DFT results

formula; case; method; energy relative to the C2/m phase [meV/atom]
alpha-NaSbS2; started as C2/c; DFT-PBEsol; -10.76